Calculated properties

| crystal | space group | system | theory | result | experiment |
|---|---|---|---|---|---|
| Ir1 Sb1 Te1 | P213, #198 | - | r2SCAN+D4 | calculated density 11.06 g/cc; energy relative to the most stable decomposition products -99 meV per atom | density 11.2 g/cm³ (pyrite type, 298 K, ordered, X-ray density) |
| Ca1 Cr1 H6 Na1 | F-43m, #216 | - | r²SCAN | calculated density 2.13 g/cc; energy of cohesion 2.66 eV/atom | - |
| Bi1 I6 La1 | P-6, #174 | - | r2SCAN+rVV10 | calculated density 5.64 g/cc; energy relative to the most stable decomposition products 65 meV per atom; energy of cohesion 3.02 eV/atom | - |
| Fe2 K1 Te3 | P21/m, #11 | - | r²SCAN | calculated density 4.63 g/cc; energy relative to the most stable decomposition products -12 meV per atom; energy of cohesion 3.31 eV/atom | - |
| Na4CrSeBr3 | P4/nmm | - | r²SCAN | calculated density 3.49 g/cc; energy relative to the most stable decomposition products 70 meV per atom; energy of cohesion 3.03 eV/atom | - |
| H3 Y1 Yb1 | Fd-3m, #227 | - | r²SCAN | calculated density 6.24 g/cc; energy relative to the most stable decomposition products 69 meV per atom; energy of cohesion 3.25 eV/atom; electronic density of states at the Fermi level N(EF) 0.68 per eV per atom | - |
| NaMnMoN3 | Cc | - | r²SCAN | calculated density 4.27 g/cc; energy of cohesion 4.61 eV/atom | - |
| Ag1 Al1 O6 Si2 | Fmm2, #42 | - | r²SCAN | calculated density 2.56 g/cc; energy relative to the most stable decomposition products 62 meV per atom; energy of cohesion 5.91 eV/atom | - |
| B2 Ce1 Os2 | Fddd, #70 | spin-paired calculation | r²SCAN | calculated density 12.14 g/cc; energy of cohesion 7.05 eV/atom; electronic density of states at the Fermi level N(EF) 0.61 per eV per atom | - |
| Na1 O2 | Immm, #71 | - | r²SCAN | calculated density 2.38 g/cc; energy relative to the most stable decomposition products 8 meV per atom; energy of cohesion 3.10 eV/atom | Na1 O2 (cubic, Fm-3m): density 2.2 g/cm³ (298 K) |
| Bi2CoFeO6 | Pmc21 | - | r2SCAN+U | calculated density 7.83 g/cc; energy relative to the most stable decomposition products 28 meV per atom | - |
| Sr2TiH6 | P-3m1 | - | PBE | calculated density 3.45 g/cc; energy relative to the most stable decomposition products 140 meV per atom; energy of cohesion 2.84 eV/atom; electronic density of states at the Fermi level N(EF) 0.36 per eV per atom | - |
| CsCd4As3 | R-3m | - | r²SCAN | calculated density 5.91 g/cc; energy of cohesion 2.05 eV/atom; electronic density of states at the Fermi level N(EF) 0.01 per eV per atom | - |
| Cr1 La1 S3 | Pnma, #62 | - | PBE | calculated density 4.69 g/cc; energy relative to the most stable decomposition products 27 meV per atom; energy of cohesion 4.96 eV/atom | Cr1 La1 S3 (monoclinic, P21/c): density 4.22 g/cm³ (single crystal, X-ray density) |
| Cd1 O14 P4 V2 | P-1, #2 | - | r2SCAN+U | calculated density 3.73 g/cc; energy relative to the most stable decomposition products -7 meV per atom | - |
| Ca2 Ge1 N4 Si1 | I-4, #82 | - | r²SCAN | calculated density 3.92 g/cc; energy relative to the most stable decomposition products 4 meV per atom; energy of cohesion 5.10 eV/atom | - |
| Al1 Cs2 F6 Y1 | R3m, #160 | - | r²SCAN | calculated density 3.00 g/cc; energy of cohesion 4.69 eV/atom | - |
| fergusonite YNbO4 | - | - | r²SCAN | calculated density 5.53 g/cc; energy relative to the most stable decomposition products -113 meV per atom; energy of cohesion 7.12 eV/atom | density 5.52 g/cm³ |
| YFe3CoB4 | P21/m | - | r²SCAN | calculated density 6.70 g/cc; energy relative to the most stable decomposition products 135 meV per atom; energy of cohesion 5.60 eV/atom; electronic density of states at the Fermi level N(EF) 0.34 per eV per atom | - |
| Cr1 Fe1 O7 V1 | Cc, #9 | - | r2SCAN+U | calculated density 2.50 g/cc; energy relative to the most stable decomposition products 21 meV per atom | - |
| (C6H2O2Cl2)(Cl2) | P-1, #2 | - | r2SCAN+rVV10 | calculated density 2.00 g/cc; energy relative to the most stable decomposition products 309 meV per atom; energy of cohesion 4.65 eV/atom | - |
| Pb1 Pt1 Se1 | Pca21, #29 | - | r2SCAN+rVV10 | calculated density 12.20 g/cc; energy relative to the most stable decomposition products 11 meV per atom; energy of cohesion 4.42 eV/atom; electronic density of states at the Fermi level N(EF) 0.10 per eV per atom | - |
| CN2S2Cl2 | Pbcm | - | r2SCAN+D4 | calculated density 2.16 g/cc; energy relative to the most stable decomposition products 224 meV per atom | - |
| Cl4 K1 Tl1 | I-4, #82 | - | r2SCAN+rVV10 | calculated density 3.58 g/cc; energy of cohesion 2.79 eV/atom | - |